DFT results

We ran HSE on Pb2CdS2Se in Imm2, orthorhombic and found that its electron effective mass m* is 0.19 m0.